- a free-standing (-111) film of 5 cation layers cut from monoclinic (P21/c) Hf0.5Zr0.5O2, Hf and Zr in alternate planes, with 6 H2O taken up on each face per 44 Å² cell: r2SCAN+rVV10 (remark: not checked against measurements; some molecules are loosely bound and turn easily; sensitive to the arrangement of H) abs(E_vac(top face) − E_vac(bottom face)) 0.04 eV, ionization potential change ΔI compared with the bare slab (bulk valence band top to vacuum level, both faces averaged) -1.62 eV
- CHCC(O)CHC* → CCHCO* + CHC* on Ir(211): harmonic transition-state theory on r2SCAN+rVV10//rev-vdW-DF2 (remark: the same calculation in rev-vdW-DF2 missed its lab check on barriers) log₁₀ of the forward rate constant kf (s⁻¹) at 200 °C 3.0, log₁₀ of the forward rate constant kf (s⁻¹) at 300 °C 4.8, log₁₀ of the forward rate constant kf (s⁻¹) at 400 °C 6.1, log10 of the reverse reaction rate per site in s⁻¹ at unit coverages and 300 °C -3.8
- an O vacancy with added NH near the interface of amorphous Al2O3 on amorphous In3GaZn2O8, 0.4 Å into the amorphous In3GaZn2O8 from interface 1: TASK (remark: one site in one model; a metastable level in HSE06; the glass itself may hold the carrier; includes a wider rearrangement of the stack; the same calculation in HSE06 missed its lab check) (+3/+2) charge transition level above the a-In3GaZn2O8 VBM 0.48 eV
- monoclinic HfO2 (space group P21/c), Co on Hf's site, charge -2, spin 3/2, about C1 symmetry, nucleus: Hf with 7 O at 1.97 to 2.29 Å, 3.84 Å from the atom with the most spin: DD-PBE0 on HSE06 geometries Voronoi spin population of the atom 0.004 electrons
- wurtzite GaN, point defect Pd_Ga, net magnetization 2 μB (q = -1), 1 μB (q = -2): hybrid DFT (HSE06) (remark: such values missed their lab check) emission bandwidth at 0 K for hole capture by a center of charge -2 0.39 eV
- bcc Fe, point defect In_Fe: RPBE (remark: this method missed its lab check) formation energy change ΔE_form for a -1.5% hydrostatic change in cell volume 200 meV, formation energy change ΔE_form for a +1.5% hydrostatic change in cell volume -198 meV, change in defect formation energy at -2% biaxial strain in the (110) plane 322 meV, change in defect formation energy at +2% biaxial strain in the (110) plane -278 meV, change in defect formation energy at -1% strain under uniaxial stress along [100] 39 meV, change in defect formation energy at +1% strain under uniaxial stress along [100] -40 meV
- amorphous SiO2 with 4.1 OH per nm², reaction O-H* + (O)2SiCl2* → (O)3SiCl* + HCl (later ligand exchange; following O-H* + SiCl4 → O-SiCl3* + HCl and then O-H* + O-SiCl3* → (O)2SiCl2* + HCl; the grafted Si is bonded to two O of the surface), 1.45 nm² cell: r2SCAN+rVV10 (remark: may be largely strain; one patch of a glass that a learned potential made) new Si-O bond length in the product 1.64 Å
- Zr2Si (space group I4/mcm), interstitial N: RPBE (remark: not checked against measurements) relative formation energy of N (most stable site = 0) under extreme Zr-rich conditions, at which a native defect forms at no energy cost 0.18 eV, relative formation energy of N (most stable site = 0) under extreme Si-rich conditions, at which a native defect forms at no energy cost 0.00 eV, relative formation energy of N (most stable site = 0) at chemical potentials midway between the two limits 0.00 eV
- monoclinic ZrO2, space group P21/c, with Ge on 3.12% and Ti on 3.12% of cation sites, fully relaxed, single Zr30GeTiO64 SQS: hybrid DFT (HSE06) direction-averaged clamped-strain static permittivity 20.2, smallest eigenvalue of the static εr tensor at zero strain change 16.9, intermediate principal component of the static permittivity tensor (clamped) 20.5, greatest principal value of the static relative permittivity tensor at zero strain change 23.1
- Ru(0001), with a full layer of H in fcc hollows, band of the up-and-down vibration of H bonded to three Ru (16 modes per cell), A_cell = 1.0 nm²: r2SCAN+rVV10 (remark: such values missed their lab check in r2SCAN+rVV10) ω_harm (lowest mode of the band) 1169 cm^-1, ν̃_harm of the band's highest-wavenumber component 1206 cm^-1
- amorphous phase of InGaZnO4 (3 K/ps quench), O atom (bonded to 2 Ga and 1 Zn; 3.47 Å from the defect) at an O vacancy (charge +2; the missing O was bonded to 1 Ga and 2 Zn; nearest metals Ga at 2.0 Å, Zn at 2.1 Å, Zn at 2.7 Å, Ga at 3.1 Å and Ga at 3.1 Å): DFT (r2SCAN) (remark: not checked against measurements; a learned potential made the glass; the structure isn't a minimum in HSE06; includes a lasting rearrangement of the glass; without the cell's charged background, about 0.2 eV higher per unit of positive charge; with the core hole its sign may differ) initial-state contribution to the O 1s binding energy shift from the average over O atoms in the defect-free film -0.22 eV, initial-state chemical shift of the O 1s XPS binding energy from the same atom's defect-free value -0.32 eV
- CoSi2 (space group Fm-3m), cubic fluorite phase, [210] tensile loading, zero lateral and shear stresses: DFT (r2SCAN) (remark: past the first instability in r2SCAN) relative change in volume ΔV/V0 under 27.5% tensile strain 12.0 %, relative change in volume ΔV/V0 under 30% tensile strain 13.3 %, relative change in volume ΔV/V0 under 32.5% tensile strain 14.7 %, relative change in volume ΔV/V0 under 35% tensile strain 16.0 %, relative change in volume ΔV/V0 under 37.5% tensile strain 17.3 %, relative change in volume ΔV/V0 under 40% tensile strain 18.4 %
- EtCOOH adsorbed on Si(100)-(2×1), with one H on each dimer atom, coverage 0.85 per nm², reacted: 1 of its O on 1 Si, 1 of its C on 1 Si, inserted into a surface bond, and in the surface 1 Si-Si bond opened: rev-vdW-DF2//r2SCAN+rVV10 (remark: not checked against measurements; other products may be lower) ΔE_ads, reactive, from the gas phase (exothermic < 0) -0.58 eV
- In-Zn-O in the amorphous phase (In:Zn at. ratio 1:1), O atom (of a hydroxyl; neighbours In at 2.20 Å (which has 4 O), In at 2.24 Å (6 O), In at 2.27 Å (5 O); H at 1.007 Å; 1.01 Å from the defect) at interstitial H (charge -1; as a hydroxyl; nearest metals Zn at 2.3 Å, In at 2.5 Å, In at 2.6 Å, In at 2.8 Å and In at 2.8 Å): HSE06 on r2SCAN geometries (remark: such values missed their lab check; a learned potential made the glass; metals trap two of the electrons, and in HSE06 such forms are almost never as stable as charge +1; includes a lasting rearrangement of the glass) oxygen-17 quadrupolar coupling C_Q -4.03 MHz, quadrupole asymmetry parameter η 0.56
- the aqueous cleavage of the Al-O bond of Al(OH)2(H2O)-OAl(OH)2(H2O) (a cluster model of Al2O3) by OH⁻, 3 further explicit waters, etchant at 1 mol/L, hydrolysis: ωB97M-V/C-PCM//B3LYP-D4 (remark: this method missed its lab check; the metal has fewer neighbors than in many solids, so may react far more easily than its film; the metal may hold too few waters; ωB97M-V's barriers on metals are below measured ones; forms with a further bridge, which can be much lower, were left out) Gibbs energy of activation at 25 °C taken as the largest increase from the reactants or any preceding minimum 26.9 kJ mol⁻¹, log10(k_Eyring/s⁻¹) per bond at 25 °C with 1 mol/L etchant 8.1
- RhAl (space group Pm-3m), interstitial Al: PBEsol + transition-state theory with r2SCAN vibrations (remark: the same calculation in r2SCAN missed its lab check on diffusion in compounds; a lower path may exist) base-10 logarithm of the defect diffusivity in cm²/s at 300 °C -4.7
- ~10 Å melt-quenched W2B barrier between hcp Ru(0001) contacts, ground state among 3 small samples only, first-named layer at the bottom, close-packed rows parallel across the stack: PBEsol + Landauer transport (remark: the same calculation in r2SCAN missed its lab check on sharp joins of pure metals; a learned potential made the glass; the film has reacted with the leads) AR 2.24 fΩ m², ⟨R⟩, average electron reflection probability 79.0 %, area-normalised Landauer conductance, G/A 0.3530 ×10¹⁵ S/m²
- amorphous 1:3:6 indium-gallium-zinc oxide, Ga atom (bonded to 4 O; 3.76 Å from the defect) at an O vacancy holding one H (charge -1; as H on metal; the missing O was bonded to 2 Ga and 1 Zn; nearest metals Ga at 1.8 Å, Zn at 2.0 Å, Ga at 2.4 Å, Zn at 2.5 Å and Zn at 3.1 Å): HSE06 on r2SCAN geometries (remark: such values missed their lab check; a learned potential made the glass; it may ionize in a larger cell; metals trap two of the electrons, and in HSE06 such forms are almost never as stable as charge +1) ⁷¹Ga C_Q -31.3 MHz
- Ag (space group Fm-3m), free-standing 0.41 nm thick (100) film, 2 atomic layers, 300 K, current along [011]: PBEsol on rescaled r2SCAN geometries (remark: not checked against measurements) ballistic conductance per unit width at E − EF = -0.2 eV 5.19 G₀/nm, ballistic conductance per unit width at E − EF = -0.1 eV 5.31 G₀/nm, ballistic conductance per unit width at E − EF = +0.1 eV 5.52 G₀/nm, ballistic conductance per unit width at E − EF = +0.2 eV 5.62 G₀/nm
- hexagonal La2O3, point defect Ni_i: r2SCAN with HSE06 band edges (remark: a lower state may be missing; less sure for a partly filled d or f shell; r2SCAN misplaces the host's 4f levels; an unsure finite-size correction; the carriers may be the host's own; a charge may not be stable; the host's gap may be too narrow) (4+/3+) defect level above the top of the valence band 0.68 eV, (4+/3+) defect level below the bottom of the conduction band 4.60 eV
- aqueous H2O + Sn(OH)3(OGa(OH)2(H2O)) reaction that gives Ga(OH)3(H2O) + Sn(OH)4, solutes in molecular (undissociated) form, 1 M in pure water, implicit solvation only: DLPNO-CCSD(T)/CBS//B3LYP-D4 plus ωB97M-V/SMD solvation (remark: checked against only a few measurements) ΔG of reaction (25 °C) -0.9 kJ mol⁻¹
- the aqueous cleavage of the Si-O bond of Si(NH2)3-OSiH3 (a cluster model of silicon oxynitride) by H3PO4, 3 further explicit waters, etchant at 1 mol/L, associative path: LC-ωPBE-D3(BJ)/SMD//B3LYP-D4 (remark: this method missed its lab check) free energy of the pre-reaction complex with respect to the isolated reactants at 25 °C -13.7 kJ mol⁻¹, G(TS1) − G(separated reactants) for Si–O formation at 25 °C 0.3 kJ mol⁻¹, relative Gibbs energy of intermediate 1 (adduct, 25 °C, separated reactants = 0) -34.2 kJ mol⁻¹, ΔG of the second intermediate vs. separated reactants (adduct, 25 °C) 8.0 kJ mol⁻¹, ΔG‡ for Si-O bond cleavage via TS3 measured from the separated reactants at 25 °C 19.4 kJ mol⁻¹, relative Gibbs energy of the post-reaction complex (25 °C, separated reactants as zero) -20.5 kJ mol⁻¹
- Cu(CH3N(CH3)CH2C(CH3)O)* → Cu* + CH3N(CH3)CH2C(CH3)O* on Cu(111): harmonic transition-state theory on rev-vdW-DF2 (remark: this method missed its lab check on barriers; DFT didn't follow the whole path) log₁₀ of the forward rate constant kf (s⁻¹) at 200 °C 5.4, log₁₀ of the forward rate constant kf (s⁻¹) at 300 °C 6.7, log₁₀ of the forward rate constant kf (s⁻¹) at 400 °C 7.7, log10 of the reverse reaction rate per site in s⁻¹ at unit coverages and 300 °C 12.2
- amorphous 1:1:2 indium-gallium-zinc oxide, Zn atom (bonded to 4 O at 1.93 to 2.03 Å), melt-quench model no. 2, without defects: r2SCAN with semicore states (remark: such values missed their lab check; a learned potential made the glass) ⁶⁷Zn NMR quadrupolar coupling parameter C_Q 18.3 MHz